According to r²SCAN, Ti12Sb3Te (Pmmm) has a Ti 3d PDOS at EF (states/eV/Ti atom) of 0.89, a Sb 5s PDOS at EF (states/eV/Sb atom) of 0.005, a Sb 5p PDOS at EF (states/eV/Sb atom) of 0.062, a Te 5s PDOS at EF (states/eV/Te atom) of 0.005 and a Te 5p PDOS at EF (states/eV/Te atom) of 0.056. At the r²SCAN level, ScInO3 (P63/mmc) shows a shear modulus of 65.0 GPa, a Young's modulus E of 173 GPa, a transverse contraction ratio of 0.33, a density of 5.39 g/cm³, a bulk modulus −V(∂P/∂V) of 169 GPa and a universal anisotropy factor AU of 0.38. At the r2SCAN+rVV10 level, C20H12Cl2N2 (P-1) shows a m*_DOS (electrons) of 10 m0, a CB effective density of states at 300 K of 8.3e+20 per cm³, an energy distance from the lowest conduction band to the next of 0.04 eV, a hole mass of 3.0 m0, a mh* (DOS) of 2.7 m0 and a valence band effective density of states Nv at 300 K of 1.1e+20 per cm³. At the r²SCAN level, YbCo2Si2 (I4/mmm) shows a logarithmic derivative of the magnetic moment with respect to volume of -1.89 and a bulk modulus −V(∂P/∂V) of 141 GPa. At the r2SCAN+rVV10 level, Tl3CrS3 (P21/m) shows a shear modulus of 18.3 GPa, a Young's modulus E of 46.7 GPa, a transverse contraction ratio of 0.27, a density of 7.55 g/cm³, a bulk modulus −V(∂P/∂V) of 33.6 GPa and a universal anisotropy factor AU of 1.5. According to r2SCAN+rVV10, Sr2PdSb3 (Pmm2) has a CIE 1976 lightness of 74, a colour parameter a* of 1, a CIE b* of 2 and a C* of 2. According to r²SCAN, LaPd2SiP (I4mm) has a per-atom electron population of the occupied Si(3p) states of 2.7, an occupied Si 3p band centre relative to EF of -3.73 eV, a per-atom electron population of the occupied P(3p) states of 3.7 and an occupied P 3p band centre relative to EF of -4.02 eV. At the r²SCAN level, BaCaB2O5 (P21/c) shows a per-atom electron population of the occupied Ba(5p) states of 5.9, an occupied Ba 5p band center relative to the valence band maximum of -10.36 eV, a per-atom electron population of the occupied B(2p) states of 1.1, an occupied B 2p band center relative to the valence band maximum of -4.11 eV, a per-atom electron population of the occupied O(2p) states of 5.1 and an occupied O 2p band center relative to the valence band maximum of -2.35 eV. According to r²SCAN, Sc4InC2S (P-6m2) has a bulk modulus K of 105 GPa. At the r²SCAN level, Y2Cu2SnSi (P-6m2) shows a width of the photon-energy range with hyperbolic dispersion of 0.19 eV and a mean interband ε″ (800–2500 nm) of 30. At the r2SCAN+rVV10 level, C6H8N2O2S (P-1) shows an energy separation ΔE to the next valence band of 0.01 eV. At the r²SCAN level, Fe5Rh2Pt (I4/mmm) shows an unscreened free-carrier plasma energy ħω_p of 5.25 eV, a plasmonic quality factor −ε1/ε2 at 633 nm of 0.05, a solar absorptance at zero transmittance of 37 %, a T_vis of a 10 nm film of 21 %, a width of the photon-energy range with hyperbolic dispersion of 0.00 eV and a mean interband ε″ (800–2500 nm) of 40. At the r²SCAN level, Y2Pd3Ge2 (C2/m) (remark: metallic, and in good metals electrons carry most of the heat) shows a ratio of bulk to shear moduli (K/G) of 2.61, a longitudinal sound velocity of 4.69 km s⁻¹, a shear sound velocity of 2.37 km s⁻¹, an average elastic wave velocity vm of 2.65 km s⁻¹, a Debye temp. of 297 K and a theoretical minimum κL of 0.74 W/mK. At the r2SCAN+SOC level, Ba2CeThP4 (P2/m) shows a valence-band spin-splitting energy of 0.00 meV, a VB spin-splitting coefficient α of 0.00 eV Å, a CB spin splitting of 0.00 meV and a spin-splitting strength α in the conduction band of 0.00 eV Å. According to r2SCAN+U, Y4Mn5ZrO15 (P1) has an electron effective mass along the a axis of 1.3 m0. According to r²SCAN, Pd5AgGa3 (P63/mcm) has an unscreened free-carrier plasma energy ħω_p of 5.27 eV, a minimum unscreened ħω_p over polarizations of 4.87 eV, a lowest plasmon frequency of 12.48 eV, a plasmonic quality factor −ε1/ε2 at 633 nm of 0.57, a solar absorptance at zero transmittance of 33 % and a T_vis of a 10 nm film of 35 %.